DFT results

Within transition-state theory on HSE06-D3(BJ)//r2SCAN+rVV10, the etch step (*O)SiF3 + Cl2(g) → *OCl + SiClF3(g) (Cl2 breaking the last Si-O back bond; once the site has reacted with 2 HF) on amorphous SiO2 film surface carrying 4.1 fluorine atoms per nm² (at a site where one Si atom starts bonded to F at 1.56, F at 1.57, F at 1.57, O at 1.60 Å, 1.45 nm² cell) (remark: r2SCAN+rVV10 missed its lab check on barriers; a lower path may exist; one patch of a glass that a learned potential made; one site of one small amorphous model; the surface is metastable, as it has a lower form) is found to have a log10 of the gas-surface reaction rate per open site in s⁻¹ at 1 Torr and 25 °C, gas phase as the initial state of -51.0, a log10 of the gas-surface reaction rate per open site in s⁻¹ at 1 Torr and 250 °C, gas phase as the initial state of -28.3, a log10 of the gas-surface reaction rate per open site in s⁻¹ at 1 Torr and 600 °C, gas phase as the initial state of -16.2, a log10 of the rate constant (s⁻¹) from the adsorbed state at 25 °C of -44.5 and a log10 of the rate constant (s⁻¹) from the adsorbed state at 250 °C of -20.7.